Q: What does r²SCAN+D3(BJ) give for ZrBrClI2 (C2) (remark: doubtful)?
A: The mean electron mass is 2.48 electron masses.

Task: estimate the r2SCAN result for the Se_S defect (site 2 of 2) in HfZr3S6 (No. 12) (1 of 18 replaced).
Answer: lattice constant a 6.271 Å, lattice constant b 10.90 Å, lattice constant c 6.332 Å, mean distance from the doped site to its 4 nearest neighbours 2.708 Å and change in volume per atom 0.960 %

Q: What does vdW-DF2 give for the Ga_Sn defect in Ba3LaSn2O9 (No. 164) (1 of 4 replaced)?
A: The density of states within about 0.4 eV of the Fermi level is 0.770 states/eV per atom.

Task: estimate the HSE06 result for the Br_S defect in KNaS (No. 62) (1 of 8 replaced).
Answer: theoretical widest gap near the Fermi level 3.090 eV and theoretical gap between filled and empty levels 0.000 eV

Q: What does PET-MAD-S 1.6 (machine-learned potential) give for the Cl_Se defect in LaPd4Se2 (No. 136) (1 of 8 replaced)?
A: The substitution energy is 0.66 eV.

Q: What does PBEsol+DMFT give for the As_Fe defect in L12 FePd3 (1 of 8 replaced)?
A: The largest lasting moment of a d shell in the paramagnet is 3.051 μB and the largest instantaneous moment of a d shell is 3.154 μB.

Q: What does optB88-vdW give for Sr2AlNbO6 (Fm-3m)?
A: The theoretical widest gap near the Fermi level is 2.853 eV and the theoretical gap between filled and empty levels is 2.853 eV.

Task: estimate the HSE06 result for the Ni_Pt defect in La3Pt2Zn4 (No. 12) (1 of 6 replaced) (remark: doubtful: it includes the strain energy of another functional's geometry).
Answer: substitution energy 1.96 eV